First-principles data

RuNbO<sub>4</sub> in Cmmm, pressure: 10 GPa
functional: DFT (PBE)
computed band gap: 0.00 eV

YAlO3 in Imma
functional: PW91
computed band gap: 4.40 eV

TiO<sub>2</sub> in P6<sub>2</sub>22
functional: vdW-DF-cx
computed band gap: 3.43 eV
experiment: TiO2 (anatase, I41/amd): band gap 3.3 eV (298 K, stated as direct)

La<sub>5</sub>Sn<sub>3</sub> in P6<sub>3</sub>/mcm, +3% isotropic strain within the (10-10) plane
functional: PW91
computed band gap: 0.00 eV

InN in F-43m
functional: HSE06 hybrid DFT
computed band gap: 0.39 eV
experiment: band gap 0.61 eV (zincblende, direct)

ordered ZnS<sub>0.5</sub>Se<sub>0.5</sub> in P-4m2
functional: DFT (PBE)
computed band gap: 1.48 eV

ordered Si<sub>0.75</sub>Ge<sub>0.25</sub> in P-4m2
functional: HSEsol
computed band gap: 0.88 eV

Ca<sub>3</sub>Zr<sub>3</sub>Sn<sub>2</sub>C<sub>2</sub> in P-4m2, -0.5% isotropic strain within the (100) plane
functional: SCAN
computed band gap: 0.00 eV

zinc-blende InP in F-43m
functional: GW (G₀W₀@PBEsol)
computed band gap: 1.18 eV
experiment: band gap 1.42 eV (zincblende, 0 K)

Cs<sub>2</sub>NaInF<sub>6</sub> in Fm-3m
functional: PBE0
computed band gap: 8.60 eV

wurtzite AlSb in P6<sub>3</sub>mc, fixed GaSb cell
functional: DFT (PBEsol)
computed band gap: 1.07 eV
experiment: unstrained AlSb (phase not stated): band gap 1.6 eV (indirect, approximate absorption edge, optical absorption)

Ca2NCl in R-3m, -3% uniaxial strain along [0001], other dimensions held
functional: DFT (PBEsol)
computed band gap: 2.15 eV

KNbS<sub>3</sub> in R3m
functional: B3PW91
computed band gap: 1.22 eV

Sc<sub>4</sub>In<sub>2</sub>GaAlN<sub>8</sub> in Cm, +4.5% [010] uniaxial strain, lateral dimensions fixed
functional: DFT (PBEsol)
computed band gap: 0.91 eV

wolframite-type ZnWO<sub>4</sub>, biaxially strained by +2% in the (100) plane, cell otherwise fixed
functional: PBE0@PBE
computed band gap: 5.30 eV

Sc<sub>5</sub>Al<sub>2</sub>N<sub>7</sub> in C2/m
functional: DFT (PBE)
computed band gap: 0.39 eV